First-principles data

[r2SCAN+rVV10] SnPbSTe (space group No. 160), (11-20)-oriented surface, 6.5 Å thin film: electron affinity = 4.01 eV
[DFT-PBEsol] P2Te3 (space group No. 62), (010)-oriented surface, 3.8 Å thin film: electron affinity = 3.85 eV
[DFT-PBEsol] SnSiO4 (space group P21/c), (010) surface, 9.1 Å film: electron affinity = 5.88 eV
[DFT (LDA)] Zr3S4Se2, 2D form: electron affinity = 5.49 eV
[DFT-PBEsol] ordered Cd0.5Zn0.5O (space group No. 156), (11-20)-oriented surface, 10.1 Å thin film: electron affinity = 5.14 eV
[revTPSS] GeBi2S2Te2, 2D form (remark: doubtful): electron affinity = 5.13 eV
[DFT-PBEsol] Al3AsSb2 (space group No. 44), (010)-oriented surface, 12.7 Å thin film: electron affinity = 4.34 eV
[DFT-PBEsol] Si3GeSn2 (space group No. 44), (100)-oriented surface, 4.1-Å-thick slab passivated with hydrogen: electron affinity = 3.48 eV
[rVV10] SnBiSbTe4 (space group R-3m), sheet, 2 layers: electron affinity = 4.61 eV
[DFT-PBEsol] SrCaTi2O6 (space group I-42m), (100) surface, 10.8 Å film: electron affinity = 3.69 eV
[PBE+D3] Sb2Se2Te (space group No. 166), 2D form, 2 ML: electron affinity = 4.67 eV
[revPBE] LuYO3 (space group No. 156), (11-20)-oriented surface, 3.6 Å thin film: electron affinity = 1.09 eV